First-principles data

Q: What does r2SCAN+D3(BJ) give for a (11-20)-oriented InAlNSb surface (P3m1, no. 156) (7.8 Å film)?
A: The ionization energy is 4.80 eV.

Q: What does AM05 give for the (11-20) surface of CsIF6 (R-3) (8.1 Å film)?
A: The ionization energy is 7.48 eV.

Task: estimate the vdW-DF-cx result for a (100)-oriented Al<sub>6</sub>PAs<sub>5</sub> surface (C2, no. 5) (6.0 Å film).
Answer: ionization energy 5.40 eV

Task: estimate the HSE12s result for the (001) surface of KNaZnSe2 (C2/c) (10.8 Å film).
Answer: ionization energy 5.23 eV

Task: estimate the DFT-PBEsol result for a (001)-oriented Cs<sub>2</sub>IrOCl<sub>5</sub> surface (Cmcm, no. 63) (12.9 Å film).
Answer: ionization energy 6.13 eV

Q: What does N12-SX give for the (11-20) surface of KCdSbCl6 (P312) (6.8 Å film)?
A: The ionization energy is 7.86 eV.

Q: What does DFT-PBEsol give for a (100)-oriented MgZn<sub>2</sub>SSe<sub>2</sub> surface (I-4m2, no. 119) (9.9 Å film)?
A: The ionization energy is 5.90 eV.

Task: estimate the EV93 result for a (10-11)-oriented quartz-type GeO<sub>2</sub> surface (13.8 Å film).
Answer: ionization energy 7.07 eV

Task: estimate the DFT (r2SCAN) result for a (010)-oriented GaAl<sub>4</sub>AsSb<sub>4</sub> surface (Imm2, no. 44) (10.7 Å film).
Answer: ionization energy 5.07 eV

Q: What does DFT (r2SCAN) give for a (11-20)-oriented CdGaSbSe surface (R3m, no. 160) (6.5 Å film)?
A: The ionization energy is 5.35 eV.

Task: estimate the DFT (r2SCAN) result for the (11-20) surface of Y3ScC2Se2 (P3m1) (7.3 Å film).
Answer: ionization energy 3.71 eV

Q: What does LAK give for a (100)-oriented Ba<sub>5</sub>SSe<sub>4</sub> surface (Immm, no. 71) (9.2 Å film)?
A: The ionization energy is 4.19 eV.